First-principles data

At the DFT-r2SCAN level, SrNiPdAs₂ [I4/mmm, #139] (remark: metallic, and in good metals electrons carry most of the heat) shows a bulk over shear modulus of 2.21, a longitudinal sound speed of 4.69 km/s, a transverse sound speed of 2.49 km/s, a mean sound speed of 2.78 km/s, a Debye temperature of 314 K and a minimum lattice thermal conductivity of 0.77 W/(m K).
At the r2SCAN+rVV10 level, La₄PtN₂Te₂ [C2/m, #12] shows a bulk over shear modulus of 2.07, a longitudinal sound speed of 3.68 km/s, a transverse sound speed of 2.00 km/s, a mean sound speed of 2.23 km/s, a Debye temperature of 223 K and a minimum lattice thermal conductivity of 0.48 W/(m K).